DFT results

r2SCAN ΔSCF on r2SCAN+rVV10 geometries run on pristine MgO (100) facet, surface Mg atom (bonded to 5 O, and to O of the adsorbate; 0.1 Å above the adsorbate-free surface's top heavy atom) beside intact adsorbed hexafluoroacetylacetone (enol), at a coverage of 0.71/nm² (remark: its lab check passed, but had no case like this; at best metastable, as a reacted form is lower; a bond of the surface opens) finished: Mg 2p3/2 binding energy shift relative to the substrate peak = 0.62 eV, Mg 2p3/2 CLS in the initial-state approximation, relative to the substrate peak = 0.41 eV, screening component of the substrate-referenced magnesium 2p3/2 binding-energy shift = 0.21 eV
HSE06 ΔSCF on r2SCAN+rVV10 geometries run on bare β-Si3N4(0001), Mg atom (in C5H5Mg; bonded to 2 C, and to 3 N and Si of the surface) of reacted MgCp2 (split into C5H5Mg (on N and Si) and C5H5 (on Si)), coverage 0.67 per nm² (remark: not checked against measurements; the surface is metastable, as it has a lower form; other products may be lower) finished: chemical shift of the Mg 2p3/2 binding energy relative to Mg bonded to 10 C in gaseous MgCp2 = -0.44 eV